Calculated properties

With HSEsol, we obtain for Zn<sub>2</sub>SiSe<sub>4</sub> (I-42m, #121) a computed least direct gap of 3.24 eV, a density of 4.82 g/cm³ and an energy above competing phases of 13 meV/atom.
Calculations on LaScOSe<sub>2</sub> (Pnma, #62) with HSE06 yield a computed least direct gap of 2.00 eV.